Computed values

* Σ9 (111)/(-1-15)[1-10] asymmetric tilt grain boundary in rock-salt HfN: r2SCAN (remark: a lower structure may exist) shortest Hf-Hf distance 2.97 Å, shortest Hf-N distance 2.10 Å, shortest N-N distance 2.76 Å